compound, space group, system, functional, enthalpy of formation [eV/atom]
intermetallic TaCo, P4/mmm, NSP calculation, r2SCAN, 0.02
V3BeN, Cmcm, -, r2SCAN, -0.75
rubidium aluminum oxide RbAlO2, Cmce, -, PBE, -2.49
CaGe(BO3)2, R-3, -, PBE, -2.38
BaCrO3Cl2, P1, -, r2SCAN+rVV10, -2.22
nickel titanium sulfide NiTiS3, R-3, -, r2SCAN, -1.03
intermetallic TaNb2ReOs2, P4/mmm, NSP calculation, r2SCAN, -0.29
Ca2NiO2Br2, I4/mmm, -, r2SCAN+rVV10, -2.25